| Compound | Symmetry | Case | Theory | Remark | Result |
|---|---|---|---|---|---|
| sigma-phase Ta$_2$Al | - | +1.2% equibiaxial strain in (110) | PET-OMAD-S (machine-learned potential) | - | energy relative to the unstrained structure 4.832 meV per atom; average in-plane stress (σ$_{xx}$ + σ$_{yy}$)/2 (tensile > 0) 3.760 GPa |
| C8H6S2 | P21/c | -0.75% uniaxial strain along [001] | PET-OMat-S+D3(BJ) (machine-learned potential) | - | energy relative to the unstrained structure -0.021 meV per atom; uniaxial tensile stress (negative in compression) 0.018 GPa |
| Sr$_2$GaP$_2$O$_8$F$_2$ | P2$_1$/c | (001)-plane biaxial strain: +1.5%, cell clamped out of plane | PET-OMAD-S+D3(BJ) (machine-learned potential) | - | energy relative to the unstrained structure 3.424 meV per atom; average in-plane stress (σ$_{xx}$ + σ$_{yy}$)/2 (tensile > 0) 2.804 GPa |
| face-centered cubic Ar | - | +1.6% equibiaxial strain in (111) | PET-OMat-S+D3(BJ) (machine-learned potential) | - | energy relative to the unstrained structure 0.261 meV per atom; average in-plane stress (σ$_{xx}$ + σ$_{yy}$)/2 (tensile > 0) 0.081 GPa |
| CsCl-type MnPd | - | +1.2% equibiaxial strain in (001) | PET-OMat-S (machine-learned potential) | not the ground state | energy relative to the unstrained structure 0.065 meV per atom; average in-plane stress (σ$_{xx}$ + σ$_{yy}$)/2 (tensile > 0) 0.089 GPa |
| CuAu-ordered CuInS2 | P-4m2 | -0.8% biaxial strain in the (001) plane | r2SCAN+D3(BJ) | - | energy relative to the unstrained structure 0.784 meV per atom; average in-plane stress (σ$_{xx}$ + σ$_{yy}$)/2 (tensile > 0) -0.642 GPa |
| In$_3$Ga$_3$PAs$_5$ | R3 | -1% strain applied along the [0001] axis | MACE-MPA-0 (machine-learned potential) | - | energy relative to the unstrained structure 0.875 meV per atom; uniaxial tensile stress (negative in compression) -1.063 GPa |
| Ba2Au4Zn3Ga | P-4m2 | +4.5% biaxial strain in the (001) plane, other dimensions held | PBEsol | doubtful | energy relative to the unstrained structure 33.17 meV per atom |